DFT results

zinc monoxide, missing O atom (v_O), net spin 0 μB at charge +2 and 1 μB at charge +1 | DD-r2SCAN (remark: one charge is never the lowest (negative U); such values missed their lab check) | relaxation energy (charge +2, from the geometry of charge +1) 1.25 eV | Huang Rhys factor (charge +2, from the geometry of charge +1) 74 | effective phonon energy (charge +2, along the +2/+1 configuration coordinate) 15 meV | effective phonon energy (charge +1, along the +2/+1 configuration coordinate) 16 meV | emission width at 0 K (hole capture at charge +1) 0.42 eV
gaseous TaOBr⁻, anion of: bromooxotantalum | ωB97M-V//ωB97X-D3(BJ) | ground-state spin multiplicity 2
α-quartz silicon(IV) oxide, B substituting for O (B_O) | DD-RSH-CAM (remark: this charge state isn't settled) | distance from the B atom to its nearest neighbour, Si (charge -1) 1.86 Å | displacement of the B atom from the lattice site (charge -1) 0.41 Å | distance from the B atom to its nearest neighbour, Si (charge -2) 1.88 Å | displacement of the B atom from the lattice site (charge -2) 0.56 Å | distance from the B atom to its nearest neighbour, Si (charge -3) 1.82 Å | displacement of the B atom from the lattice site (charge -3) 0.56 Å
Si₂ adsorbed on Al₃Sc(111) exposing both Al and Sc atoms | rev-vdW-DF2 | net Bader charge on the adsorbate -1.89 e | work function change on adsorption (one adsorbate per 1.16 nm²) 0.24 eV | highest harmonic wavenumber of the adsorbate 382 cm-1
the aqueous equilibrium [Ba(H2O)9]²⁺ + C2H3O2⁻ ⇌ [Ba(C2H3O2)(H2O)7]⁺ + 2 H2O, ligand, in any protonation state: acetate | ωB97M-V/SMD//B3LYP-D4 with no outer waters (remark: this method missed its lab check; the method's mean absolute error on like measurements is 8.1 log units) | log10 of the binding constant at 25 °C 3.3 | standard Gibbs energy of reaction at 25 °C -18.8 kJ/mol
wolfram (space group Im-3m, #229) | RPBE on rescaled r2SCAN geometries | bulk density of states at the Fermi level 0.428 states/(eV atom)
amorphous Si₃N₄ surface with 4.3 NH₂ nm⁻² and 4.3 NH nm⁻², reaction Ru(tmm)(CO)3 → Ru(tmm)(CO)2* + CO (Ru(tmm)(CO)3 = tricarbonyl(trimethylenemethane)ruthenium) at a full inhibitor layer of 1,2,4-triazole (bound by triazole + NH2* → C2H2N3* + NH3; 3.4 per nm²), less one molecule per cell,, 1.16 nm² cell, gas at 10 Pa | transition-state theory on HSE06-D3(BJ)//r2SCAN+rVV10 (remark: not checked against measurements; its edge-sharing tetrahedra may be unusually reactive; one patch of a glass that a learned potential made; the slab has a lower form; with estimated vibrations) | log10 of the rate constant of the reaction from the adsorbed state in s⁻¹ (250 °C) -5.8
intermediate minimum on the potential energy surface for the gas-phase ligand exchange ScBr₃ + AlCl₃ → ScBr₂Cl + AlBrCl₂, singlet, with both the old and the new bonds | ωB97M-V//ωB97X-D3(BJ) (remark: not checked against measurements) | enthalpy at 298 K relative to the separated reactants -156.9 kJ/mol
aqueous cleavage of the Ga-O bond of Ga(OH)2(H2O)-OIn(OH)2(H2O) (a cluster model of an oxide of In, Ga, Zn or Sn, such as IGZO or ITO) by oxalic acid, 3 further explicit waters, etchant at 1 mol/L, a path on which the metal first binds the new group | r2SCAN-D4/SMD//B3LYP-D4 (remark: this method missed its lab check; the change with temperature is unreliable; the metal has fewer neighbors than in many solids, so may react far more easily than its film; the metal may hold too few waters; ωB97M-V's barriers on metals are below measured ones; forms with a further bridge, which can be much lower, were left out) | log10 of the Eyring rate per bond in s⁻¹ (80 °C, 1 mol/L of etchant) 6.1
amorphous In-Ga-Zn-O (In:Ga:Zn = 2:2:1), Ga atom (bonded to 4 O; 3.67 Å from the defect) at interstitial H (charge -1; as H on metal; nearest metals Zn at 1.8 Å, In at 1.8 Å, Ga at 2.5 Å, Ga at 3.1 Å and In at 3.2 Å) | r²SCAN (remark: not checked against measurements; a learned potential made the glass; usually not the lowest form at this charge; without the cell's charged background, about 0.2 eV higher per unit of positive charge; with the core hole its sign may differ) | initial-state Ga 1s binding-energy shift (relative to its element's mean in the defect-free film) 0.04 eV | initial-state Ga 1s binding-energy shift (relative to the same atom without the defect) -0.30 eV
Mo(110), with half a layer of O in threefold hollows (2×1), C atom (in C8H24N4Ta; bonded to 3 H and N; one of 8 alike) of reacted Ta(NMe2)5 (split into C8H24N4Ta (on Mo and O) and C2H6N (on Mo)), coverage 0.89 per nm² | PBEsol ΔSCF on r2SCAN+rVV10 geometries (remark: not checked against measurements; other products may be lower) | core-level C 1s binding-energy shift (relative to C bonded to 3 H and N in gaseous Ta(NMe2)5, after adding the adsorbate-free surface's work function) -0.33 eV
interstitial-type H defect near the boundary of non-crystalline Al₂O₃ on non-crystalline InGaZn₄O₇, 0.8 Å into the amorphous Al2O3 from interface 1, bonded to 1 O at charge +1, bonded to 1 Ga at charge -1 | HSE06 (remark: one site in one model; shallow levels aren't counted) | stable charge across the gap of amorphous InGaZn4O7 1 e
HfMo₂ (space group P6₃/mmc, #194), r2SCAN structure | HSE06 | mean Fermi velocity 5.94 ×10⁵ m/s
amorphous Ga-Zn oxide (Ga:Zn = 1:1), O atom (neighbours Ga at 1.84 Å (which has 4 O), Ga at 1.87 Å (4 O), Zn at 1.98 Å (3 O); 3.26 Å from the defect) at an O vacancy (charge +1; the missing O was bonded to 1 Ga and 2 Zn; nearest metals Zn at 1.6 Å, Zn at 2.0 Å, Ga at 2.8 Å, Ga at 3.2 Å and Ga at 3.4 Å) | LAK on r2SCAN geometries (remark: not checked against measurements; a learned potential made the glass; this form is never the stable one in HSE06) | isotropic ¹⁷O hyperfine coupling -41.2 MHz | principal ¹⁷O hyperfine value (smallest in size) -33.7 MHz | principal ¹⁷O hyperfine value (middle in size) -34.1 MHz | principal ¹⁷O hyperfine value (largest in size) -55.9 MHz
magnesium–sulfur neutral-atom pair in isolation, lowest electronic state found, spin-unrestricted | scalar-relativistic r2SCAN | net number of unpaired spins (0.6 Å apart) 0.00 | net number of unpaired spins (0.7 Å apart) 0.00 | net number of unpaired spins (0.8 Å apart) 0.00 | net number of unpaired spins (0.9 Å apart) 0.00 | net number of unpaired spins (1 Å apart) 0.00 | net number of unpaired spins (1.1 Å apart) 0.00
tetragonal (P42/nmc) Hf0.5Zr0.5O2 with Ti on 6.25% of the cation sites, clamped to the polar phase's (001) plane at -1% biaxial strain, in its own lowest orientation, one quasi-random Hf15Zr15Ti2O64 cell | r²SCAN (remark: not checked against measurements; the tetragonal cell has distorted in this method) | shortest edge of the pseudocubic cell 4.980 Å | middle edge of the pseudocubic cell 5.130 Å | longest edge of the pseudocubic cell 5.212 Å
3C-carborundum, Be substituting for Si (Be_Si), charge -2 | r²SCAN | displacement of Be from the lattice site 0.00 Å
rutile titanium(IV) oxide, K in an interstitial position (Kᵢ) | r²SCAN (remark: a lower state may be missing) | unpaired electrons (charge +1) 0.0 | unpaired electrons (charge 0) 1
monoclinic hafnium(IV) oxide (space group P2₁/c, #14), Si–O defect pair (Si_Hf–Oᵢ), charge +1, spin 1/2, about C1 symmetry, nucleus: O with 3 Hf at 2.04 to 2.10 Å, 2.51 Å from the atom with the most spin | HSE06 | isotropic ¹⁷O hyperfine coupling a -2.87 MHz | axial ¹⁷O hyperfine coupling b (A∥ = a + 2b) -4.03 MHz | quadrupole coupling eQVzz/h of ¹⁷O 2.48 MHz | field-gradient asymmetry η 0.17 | net spin on the atom (in its Voronoi cell) 0.020 electrons | net s spin on the atom (in its PAW sphere) 0.001 electrons
bare TiN(100), reaction [C4H9S]* + Ru(PhEt)(Et-chd) → [C4H9S]Ru(PhEt)* + Et-chd (Ru(PhEt)(Et-chd) = (1-ethyl-1,4-cyclohexadiene)(ethylbenzene)ruthenium) at a full inhibitor layer of butanethiol (bound by BuSH → C4H9S* + ½ H2; 5.6 per nm²), less one molecule per cell,, 1.78 nm² cell, gas at 10 Pa | transition-state theory on optB88-vdW//r2SCAN+rVV10 (remark: not checked against measurements; from a constrained structure, not a true saddle; its electronic state is in doubt; the reference layer relaxed to a lower form; with estimated vibrations) | Arrhenius activation energy of the reaction from the adsorbed state (250 °C) 4.40 eV | log10 of the rate constant of the reaction from the adsorbed state in s⁻¹ (250 °C) -28.5 | log10 of the reaction probability per collision (250 °C) -40.1
BaIrIn₄ (space group Pmma, #51), r2SCAN structure, axes b < c < a | HSE06 | ballistic conductance per area (across the (001) plane) 0.201 ×10¹⁵ S/m² | ballistic conductance per area (across the (100) plane) 0.240 ×10¹⁵ S/m² | ballistic conductance per area (across the (010) plane) 0.311 ×10¹⁵ S/m² | ballistic conductance per area (across the (110) plane) 0.306 ×10¹⁵ S/m² | ballistic conductance per area (across the (101) plane) 0.235 ×10¹⁵ S/m² | ballistic conductance per area (across the (011) plane) 0.300 ×10¹⁵ S/m²
interstitial B in a stack of monoclinic HfO2(001) between Ti3AlC(001) electrodes, in the electrode's outer plane at interface 1, 7.5×10¹³ per cm² | r²SCAN (remark: one site in one model; not checked against measurements) | formation energy at the electrode's Fermi level (against α-rhombohedral B) -0.97 eV
oxidative addition Ru(CO)₄(g) + NH₃(g) → RuH(NH₂)(CO)₄(g) | ωB97X-D3(BJ) | activation entropy at 298 K and 1 bar (from separated reactants, singlet path) -147.8 J/(mol K) | zero-point contribution to the activation enthalpy (from separated reactants, singlet path) -3.5 kJ/mol
e⁻ + CF₂BrCF₂Br → [CF₂Br]⁻ + CF₂Br (DEA, gas phase), parent molecule: 1,2-dibromotetrafluoroethane | PBE0-D3(BJ)//ωB97X-D3(BJ) (remark: not checked against measurements) | thermochemical threshold energy at 0 K 1.43 eV
the reaction SiHF3* → SiHF2* + F* on Ir(111) | rev-vdW-DF2 (remark: not checked against measurements) | reaction energy (each species adsorbed separately) 0.64 eV
zinc-blende BP (space group F-43m), interstitial Li, charge +1, no free-carrier scattering | r2SCAN + T-matrix and Boltzmann transport (remark: this method missed its lab check on dopants that give free carriers) | threshold defect concentration (lowering the lattice thermal conductivity at 300 K by 10%) 3.3e+19 cm⁻³ | threshold defect concentration (lowering the lattice thermal conductivity at 300 K by 50%) 6.1e+20 cm⁻³
In₂O₃:Nb (Ia-3, [Nb] = 9.5×10²⁰ cm⁻³, 3.12% of In sites), periodic array of neutral dopants, site beside 6 O, at the undoped r2SCAN lattice, site symmetry 2 | r²SCAN (remark: not checked against measurements; another form is close in energy, and other methods may prefer it) | mean nearest-neighbor distance of Nb 2.024 Å | shortest nearest-neighbor distance of Nb 1.947 Å | longest nearest-neighbor distance of Nb 2.162 Å | displacement of Nb from the lattice site 0.05 Å | mean nearest-neighbor distance of the replaced atom in the undoped host 2.189 Å | mean linear lattice strain if the cell were freed 0.226 %
cadmium(II) telluride (space group F-43m, #216), γ-line for a rigid shift of 1/2[1-10] on the (111) plane, in the shuffle set | PBEsol on r2SCAN geometries (remark: not checked against measurements) | unstable stacking fault energy (relaxed only along the normal) 458 mJ/m²
Au adatom on Al-terminated fluorite AuAl2(111), ideal cut, lowest-energy termination | r²SCAN (remark: not checked against measurements; this ideal face wouldn't be stable in equilibrium) | Vineyard attempt frequency 2.6 THz | magnitude of the saddle's imaginary frequency 0.9 THz
monoclinic ZrO₂(-111), hydroxylated (4.5 bridging OH per nm²), reaction C6H11O* + H2 → C6H12O + H* at a full inhibitor layer of 3-hexyne (bound by hexyne + H* → C6H11*; 3.0 per nm²), 1.33 nm² cell, gas at 10 Pa | transition-state theory on r2SCAN+rVV10 (remark: this method missed its lab check on layers' densities and losses; a higher saddle may lie on the way) | Arrhenius activation energy of the reaction from the adsorbed state (250 °C) 1.29 eV | log10 of the prefactor of the reaction from the adsorbed state in s⁻¹ (250 °C) 11.5 | log10 of the rate constant of the reaction from the adsorbed state in s⁻¹ (250 °C) -1.0 | log10 of the reverse rate constant in s⁻¹ (250 °C) 12.6 | log10 of the reaction probability per collision (250 °C) -17.7
hydroxylated rutile SnO2(110), with 4.7 terminal OH and 4.7 bridging OH per nm², etch step *Sn + *OH + HCl(g) → *Sn-Cl + H2O(g) (HCl turning OH into H2O), 1.29 nm² cell | HSE06-D3(BJ)//r2SCAN+rVV10 (remark: not checked against measurements; sensitive to the slab's thickness) | reaction energy (from the separated reactants to the separated products) -0.51 eV | reaction energy (from the separated reactants to the separated products, at the best site found) -0.51 eV
the reaction SiI3OCH(CH2N(CH3)2)(CH3)* → SiI2OCH(CH2N(CH3)2)(CH3)* + I* on Ni/Si-terminated NiSi(111) | harmonic transition-state theory on r2SCAN+rVV10//rev-vdW-DF2 (remark: the same calculation in rev-vdW-DF2 missed its lab check on barriers; it probably has a faster way to split) | log10 of the forward rate constant in s⁻¹ (200 °C) 9.2 | log10 of the forward rate constant in s⁻¹ (300 °C) 9.9 | log10 of the forward rate constant in s⁻¹ (400 °C) 10.3 | log10 of the backward rate constant in s⁻¹ (300 °C, per site at unit coverages) -5.3 | log10 of the reaction probability per collision from the gas (300 °C) 0.0